Simulation summary

formula	space group	case	functional	remark	result
MgYNi2Si2	P-3m1	(10-10) surface, 17.4 Å film	r2SCAN meta-GGA	-	DOS within ~0.2 eV of EF 0.529 states/eV per atom
CrB(100) surface	Cmcm	8.7 Å thick film	HISS	-	DOS within ~0.2 eV of EF 0.424 states/eV per atom
Mg4In3Ga2(110) surface	C2/m	8.0 Å thick film	MS-B86bl	doubtful: the cells may differ in a second way, such as a distortion that only some of them made, so their differences needn't come from the stated change	DOS within ~0.2 eV of EF 0.352 states/eV per atom
Ru5RhPt2	P3m1	-	DFT (PBEsol)	-	DOS within ~0.2 eV of EF 1.016 states/eV per atom; G_VRH 121.3 GPa; isotropic Young's modulus in the Voigt–Reuss–Hill (VRH) scheme 322.9 GPa; elastic constant C11 554.6 GPa; elastic constant C12 209.2 GPa; elastic constant C13 201.1 GPa
WMoGe4	P4/mmm	-	vdW-DF3-opt1	-	DOS within ~0.2 eV of EF 0.278 states/eV per atom
RhCo5Ni2	Pmmn	(100) surface, 8.1 Å film	HSE06 hybrid DFT	doubtful: the cells may be in different spin or electronic states, so their differences needn't come from the stated change	DOS within ~0.2 eV of EF 0.260 states/eV per atom; near-EF spin polarization -1.75 %; largest local spin magnetic moment μ_spin 2.209 μ_B
NbPt	-	(100) film, about 9 Å thick, with Ti for the outermost Nb	HSE06 hybrid DFT	-	DOS within ~0.2 eV of EF 0.818 states/eV per atom
Ni7Si3(100) surface	C2/m	6.0 Å thick film	DFT (PBEsol)	doubtful: the average over energy may be far from the value at the Fermi level itself, and can even change the other way	DOS within ~0.2 eV of EF 0.691 states/eV per atom